Calculated properties

MnCr2Cl6 in P42/mmc was studied in r2SCAN+U, where its epitaxial strain on Ni(001) (best simple symmetry-preserving lattice match) equals 4.4 %.
BiFeO3 in P4mm was studied in r2SCAN+U, where its epitaxial strain on Ni(001) (best simple symmetry-preserving lattice match) equals 6.5 %.